Computed values

According to r²SCAN+rVV10, OH-terminated amorphous InGaZnO4 (restructured, HF uptake of 6.9 molecules nm⁻²) (surface unit cell of 1.16 nm²) (remark: a rebuilt layer, which a real surface needn't reach; one patch of a glass that a learned potential made) has a number of broken back bonds in the cell of 8.
According to PW6B95-D3(BJ)//ωB97X-D3(BJ), the product adduct in the gas-phase ligand-exchange reaction of HfF4 with AlH(CH3)2 to give HfHF3 and Al(CH3)2F (total electron spin 0) (remark: not checked against measurements) has an enthalpy at 298 K relative to the separated reactants of -127.8 kJ/mol.
According to r²SCAN+rVV10, AlN (wurtzite) ((0001) film strained biaxially by -1%, single-domain switching through the nonpolar layered hexagonal structure) (remark: this method missed its lab check; real films switch at far lower fields) has an intrinsic coercive field from the path's steepest slope (forward) of 44.6 MV/cm and an intrinsic coercive field from the path's steepest slope (backward) of 45.0 MV/cm.
At the PBE0-D3(BJ)//ωB97X-D3(BJ) level, the gas-phase ion-pair formation e⁻ + Zr(OMe)4(OH2) → Zr(OMe)3(OH2)⁺ + OCH3⁻ + e⁻ (remark: not checked against measurements) shows a thermochemical threshold energy at 0 K of 7.81 eV.